orthorhombic strontium palladium silicide SrPdSi$_3$ [Fmm2]
functional: r²SCAN
lattice constant a: 6.089 Å
lattice constant b: 6.093 Å
lattice constant c: 10.03 Å
density: 4.970 g/cm³
mean distance to the nearest neighbour: 2.607 Å
mean distance from Si to its 4 nearest neighbours: 2.512 Å

Ti6Fe2Co3Ir [I4mm]
functional: PET-OMat-S (machine-learned potential)
formation energy: -0.49 eV/atom

NbMo3 [Fm-3m], (110) surface, 6.7 Å film
functional: PBEsol
density of states within about 0.2 eV of the Fermi level: 1.148 states/eV per atom

trigonal strontium yttrium sulfide Sr$_2$YS$_3$ [P$\bar{3}$m1], (10$\bar{1}$0) face, 10.5 Å thick layer
functional: r²SCAN
work function: 3.19 eV